[DFT-r2SCAN] (001) triclinic MnAl2Se3S surface [P1], top layer half a plane of Al, then 2 Se and, on the other side, top layer half a plane of Al, then SeS: mean surface energy = 0.77 J/m², filled surface states above valence top = 1.63 eV, empty surface states below conduction bottom = 0.25 eV, mean tensile surface stress averaged over directions = -0.2 N/m
[r²SCAN with HSE06 band edges] rhombohedral KAsF6 (potassium hexafluoroarsenate(V)) [R-3m], Ge_{As} center (remark: further charges may be stable): unpaired electrons (charge 0) = 1, unpaired electrons (charge -1) = 0.00
[r²SCAN with HSE06 band edges] monoclinic AgSnO(AsO4) [C2/c], Si_{As} center (remark: further charges may be stable): transition level above valence band (0/-1) = 1.13 eV, transition level below conduction band (0/-1) = 1.16 eV
[r²SCAN with HSE06 band edges] CaLu2O4 [Pnma], Zr on Lu's site, site 4c at 0.08 0.25 0.89, in the growth that favours it most (remark: further charges may be stable): formation energy with Fermi level in mid gap = -1.57 eV
[DFT-r2SCAN] tetragonal Ba2CuWO6 (barium copper tungsten oxide) [I4/mmm], (001) slab, top layer half a plane of Ba, then O: calculated gap at face = 1.25 eV
[DFT-r2SCAN] (110) Heusler Zr2TiAl surface, top layer Zr2TiAl, then Zr2TiAl: outer atoms move out from slab middle (Ti) = -0.15 Å, outer atoms move out from slab middle (Al) = -0.13 Å, outer atoms move out from slab middle (Zr) = -0.03 Å
[DFT-HSE06] rhombohedral Cs2LiScCl6 (cesium lithium scandium chloride) [R-3m], Li_{Sc} center, 3a position with (x, y, z) = (0, 0, 0) (remark: further charges may be stable): transition level above valence band (0/-2) = 1.63 eV, transition level below conduction band (0/-2) = 3.79 eV
[DFT-r2SCAN] YSi0.5Co0.5 [Cmcm], random alloy: mean nearest neighbour distances (Si–Si) = 2.43 Å, mean nearest neighbour distances (Si–Co) = 2.40 Å, mean nearest neighbour distances (Co–Co) = 2.24 Å
[DFT-r2SCAN] (101) tetragonal Hf-Hg compound Hf2Hg surface [I4/mmm], top layer half a plane of Hg, then Hf: tensile surface stress averaged over directions = 2.3 N/m
[DFT-HSE06] wurtzite ZnO [P63mc], F on O's site next to N on O's site (remark: F_O–N_O(+5) has rearranged away from the named sites; F_O–N_O(+5) may not be converged; the host may rearrange around N_O(+3)): binding energy (positive if they attract) (Fermi level at the valence band's top) = -1.31 eV
[DFT-r2SCAN] tetragonal Ba3In2O6 (barium indium oxide) [I4/mmm], (101) slab, top layer InO, then O: tensile surface stress averaged over directions = 1.5 N/m
[r²SCAN with HSE06 band edges] fresnoite (Ba2TiSi2O8), Si_{Ti} center, under the most favorable growth conditions for the defect (remark: further charges may be stable): formation energy with Fermi level in mid gap = 1.16 eV
[r²SCAN with HSE06 band edges] Bi12SnO20 [I23], Mn on Sn's site (remark: Its formation energy is below zero at every Fermi level, so either the crystal takes up this defect in bulk, or a competing phase that would limit it isn't listed): emission width at 300 K (hole capture at charge -2) = 0.64 eV
[r²SCAN with HSE06 band edges] CuAl3As2Se2 [P-4m2], F on Se's site: transition level above valence band (+1/-1) = 1.36 eV, transition level below conduction band (+1/-1) = 0.67 eV
[DFT-HSE06] zinc-blende gallium monophosphide, Mg_{Ga}-S_{P} associate: net spin moment (charge 0) = 0 μB
[DFT-r2SCAN] (100) L21 LaCu2In surface, top layer LaIn, then 2 Cu: work function = 3.2 eV